r2SCAN+rVV10 run on C₇H₃NO₄Pb (P2₁/c) finished: intralayer electron effective mass = 4.0 m_0, electron DOS mass m_de = 8.2 m_0, conduction band effective density of states N_c at 300 K = 5.9e+20 cm⁻³, energy difference between the first and second conduction bands = 0.00 eV, valence-band hole effective mass = 6.4 m_0, m_h* (∥ layers) = 5.8 m_0
r²SCAN run on SrYZn₁₀ (Pmmm) finished: ΔH_f = -0.29 eV/atom